Computed values

MnVF4 (P21/c) by r2SCAN+U -> modulus of rigidity (G) 30.3 GPa, modulus of elasticity 82.5 GPa, Poisson's ratio 0.36, density ρ 3.92 g/cm³, bulk modulus 97.8 GPa, universal anisotropic index 3.5
Na2Ti3Cl8 (C2/m) by r2SCAN+U -> modulus of rigidity (G) 9.9 GPa, modulus of elasticity 26.2 GPa, Poisson's ratio 0.32, density ρ 2.47 g/cm³, bulk modulus 24.7 GPa, universal anisotropic index 0.84
Hf3Ni4Si4 (Immm) by r2SCAN -> modulus of rigidity (G) 121 GPa, modulus of elasticity 300 GPa, Poisson's ratio 0.24, density ρ 9.63 g/cm³, bulk modulus 189 GPa, universal anisotropic index 0.07
CuAs2O6 (C2/m) by r2SCAN -> modulus of rigidity (G) 56.7 GPa, modulus of elasticity 152 GPa, Poisson's ratio 0.34, density ρ 5.75 g/cm³, bulk modulus 136 GPa, universal anisotropic index 6.5
FeRhIrPt (Pmmm) by r2SCAN -> modulus of rigidity (G) 141 GPa, modulus of elasticity 361 GPa, Poisson's ratio 0.28, density ρ 16.3 g/cm³, bulk modulus 269 GPa, universal anisotropic index 0.53
iron digermanide (P42/mnm) by r2SCAN -> modulus of rigidity (G) 66.9 GPa, modulus of elasticity 164 GPa, Poisson's ratio 0.22, density ρ 6.71 g/cm³, bulk modulus 98.5 GPa, universal anisotropic index 3.8; vs experiment: FeGe2 (tetragonal, I4/mcm): density = 7.7 g/cm³
Nb2CoGa3 (P63/mmc) by r2SCAN -> modulus of rigidity (G) 105 GPa, modulus of elasticity 262 GPa, Poisson's ratio 0.25, density ρ 8.63 g/cm³, bulk modulus 173 GPa, universal anisotropic index 0.04
LaAg2In2 (I4/mmm) by r2SCAN -> modulus of rigidity (G) 22.8 GPa, modulus of elasticity 61.7 GPa, Poisson's ratio 0.35, density ρ 7.94 g/cm³, bulk modulus 70.1 GPa, universal anisotropic index 0.65
CaRh2Zn4 (P42/mnm) by r2SCAN -> modulus of rigidity (G) 24.0 GPa, modulus of elasticity 66.7 GPa, Poisson's ratio 0.39, density ρ 7.32 g/cm³, bulk modulus 99.8 GPa, universal anisotropic index 0.48
FeCoAlB2 (Amm2) by r2SCAN -> modulus of rigidity (G) 135 GPa, modulus of elasticity 336 GPa, Poisson's ratio 0.24, density ρ 6.06 g/cm³, bulk modulus 216 GPa, universal anisotropic index 0.19
PtGeS (P213) by r2SCAN -> modulus of rigidity (G) 87.2 GPa, modulus of elasticity 218 GPa, Poisson's ratio 0.25, density ρ 9.69 g/cm³, bulk modulus 147 GPa, universal anisotropic index 0.26
Cs3Hg2F9 (P-3m1) by r2SCAN -> modulus of rigidity (G) 10.2 GPa, modulus of elasticity 26.8 GPa, Poisson's ratio 0.31, density ρ 5.67 g/cm³, bulk modulus 23.2 GPa, universal anisotropic index 0.09
ScZr2Ni4Ge4 (Immm) by r2SCAN -> modulus of rigidity (G) 91.2 GPa, modulus of elasticity 229 GPa, Poisson's ratio 0.26, density ρ 7.58 g/cm³, bulk modulus 156 GPa, universal anisotropic index 0.07
VFePd4 (P4/mmm) by r2SCAN -> modulus of rigidity (G) 65.6 GPa, modulus of elasticity 175 GPa, Poisson's ratio 0.33, density ρ 10.3 g/cm³, bulk modulus 173 GPa, universal anisotropic index 0.94
δ-Ni2Al3 by r2SCAN -> modulus of rigidity (G) 100 GPa, modulus of elasticity 245 GPa, Poisson's ratio 0.22, density ρ 4.87 g/cm³, bulk modulus 146 GPa, universal anisotropic index 0.05; vs experiment: Young's modulus = 224 GPa, density = 4.9 g/cm³
Ir2Ga9 (P21/c) by r2SCAN -> modulus of rigidity (G) 63.5 GPa, modulus of elasticity 159 GPa, Poisson's ratio 0.25, density ρ 9.30 g/cm³, bulk modulus 105 GPa, universal anisotropic index 0.59
Zr5Ga2Sb (I4/mcm) by r2SCAN -> modulus of rigidity (G) 64.6 GPa, modulus of elasticity 164 GPa, Poisson's ratio 0.27, density ρ 7.14 g/cm³, bulk modulus 118 GPa, universal anisotropic index 0.06
AgSbSe3 (C2/m) by r2SCAN+rVV10 -> modulus of rigidity (G) 9.6 GPa, modulus of elasticity 26.6 GPa, Poisson's ratio 0.38, density ρ 5.80 g/cm³, bulk modulus 35.1 GPa, universal anisotropic index 5.7
WIr2Pt4 (C2/m) by r2SCAN -> modulus of rigidity (G) 132 GPa, modulus of elasticity 347 GPa, Poisson's ratio 0.31, density ρ 21.3 g/cm³, bulk modulus 305 GPa, universal anisotropic index 0.28
ZrCo2Ga5 (I4/mmm) by r2SCAN -> modulus of rigidity (G) 76.7 GPa, modulus of elasticity 191 GPa, Poisson's ratio 0.25, density ρ 8.04 g/cm³, bulk modulus 125 GPa, universal anisotropic index 0.18
HfMn3Pt12 (P4/mmm) by r2SCAN -> modulus of rigidity (G) 94.2 GPa, modulus of elasticity 249 GPa, Poisson's ratio 0.32, density ρ 18.3 g/cm³, bulk modulus 231 GPa, universal anisotropic index 0.36
LaCrF7 (P21/c) by r2SCAN+U -> modulus of rigidity (G) 23.7 GPa, modulus of elasticity 59.5 GPa, Poisson's ratio 0.25, density ρ 3.97 g/cm³, bulk modulus 37.7 GPa, universal anisotropic index 3.1
NiPd6Al2 (Fmmm) by r2SCAN -> modulus of rigidity (G) 58.1 GPa, modulus of elasticity 157 GPa, Poisson's ratio 0.35, density ρ 9.86 g/cm³, bulk modulus 171 GPa, universal anisotropic index 1.3
AgPd4Se8 (F-43m) by r2SCAN -> modulus of rigidity (G) 15.3 GPa, modulus of elasticity 42.2 GPa, Poisson's ratio 0.37, density ρ 6.47 g/cm³, bulk modulus 55.9 GPa, universal anisotropic index 1.3
Zr3SnN2 (P63/mmc) by r2SCAN -> modulus of rigidity (G) 104 GPa, modulus of elasticity 261 GPa, Poisson's ratio 0.26, density ρ 7.54 g/cm³, bulk modulus 178 GPa, universal anisotropic index 0.03
Nb2CrSi6 (C222) by r2SCAN -> modulus of rigidity (G) 148 GPa, modulus of elasticity 344 GPa, Poisson's ratio 0.16, density ρ 5.44 g/cm³, bulk modulus 169 GPa, universal anisotropic index 0.06
CaLa4Ag5 (P4/mmm) by r2SCAN -> modulus of rigidity (G) 18.8 GPa, modulus of elasticity 50.2 GPa, Poisson's ratio 0.33, density ρ 6.90 g/cm³, bulk modulus 49.7 GPa, universal anisotropic index 0.26
ruthenium monohydride (Fm-3m) by r2SCAN -> modulus of rigidity (G) 178 GPa, modulus of elasticity 446 GPa, Poisson's ratio 0.25, density ρ 10.8 g/cm³, bulk modulus 298 GPa, universal anisotropic index 0.01
C4H8Cl3MoO2 (P-1) by r2SCAN+rVV10 -> modulus of rigidity (G) 7.6 GPa, modulus of elasticity 19.3 GPa, Poisson's ratio 0.26, density ρ 2.28 g/cm³, bulk modulus 13.3 GPa, universal anisotropic index 1.3
SrCu(OH)4·H2O (P2/c) by r2SCAN -> modulus of rigidity (G) 18.9 GPa, modulus of elasticity 49.3 GPa, Poisson's ratio 0.31, density ρ 3.13 g/cm³, bulk modulus 40.9 GPa, universal anisotropic index 0.78
SrCaIr2N2 (P-4m2) by r2SCAN -> modulus of rigidity (G) 59.2 GPa, modulus of elasticity 153 GPa, Poisson's ratio 0.29, density ρ 8.52 g/cm³, bulk modulus 103 GPa, universal anisotropic index 3.9
YCo2Si2 (I4/mmm) by r2SCAN -> modulus of rigidity (G) 109 GPa, Poisson's ratio 0.22, density ρ 6.05 g/cm³, bulk modulus 157 GPa, universal anisotropic index 0.19, Pugh's ratio B/G 1.44